* LiZn2ScS4 in Pmn21: HSE06 hybrid DFT calculated lowest direct bandgap 3.76 eV
* MnRhSi in Pnma: r2SCAN meta-GGA net magnetic moment μ 1.28 Bohr magnetons per atom
* Ti2NbV in Imm2, No. 44, (102) surface plane: r2SCAN meta-GGA specific surface energy 2.03 J/m^2
* V2CrH6 in Immm, No. 71: DFT (PBEsol) K0 170 GPa
* TaCo3 in P63/mmc, No. 194: r2SCAN meta-GGA E_f -0.08 eV/atom
* LaNiB in P21/c, No. 14: r2SCAN meta-GGA density ρ 6.76 g/cm³, energy above the lowest-energy combination of other phases 8 meV atom⁻¹, cohesive energy 5.35 eV/atom, DOS at the Fermi level 0.51 per eV per atom
* Nb2CrC3 in I4/mmm: r2SCAN meta-GGA density ρ 7.06 g/cm³, cohesive energy 6.92 eV/atom, DOS at the Fermi level 0.204 per eV per atom
* ScCr3Te6 in P-31c, No. 163: r2SCAN+rVV10 shear elastic modulus 28 GPa, Young modulus 69 GPa
* Zn2FeScO5 in P63/mmc, No. 194: r2SCAN+U E_f -2.17 eV/atom
* BaMnTaO5 in Pbam, No. 55: r2SCAN+U maximum on-site magnetic moment 3.29 Bohr magnetons, saturation magnetization 0.00 T, energy gain of the FM state over the most stable alternative spin configuration -25 meV per magnetic atom
* CoNiGe in P63/mmc, No. 194: r2SCAN meta-GGA density ρ 9.15 g/cm³, energy above the lowest-energy combination of other phases 109 meV atom⁻¹, cohesive energy 4.49 eV/atom, DOS at the Fermi level 0.60 per eV per atom
* Nb4Mn4Fe9Os3Ge4 in R3, No. 146: r2SCAN+rVV10 net magnetic moment μ 1.35 Bohr magnetons per atom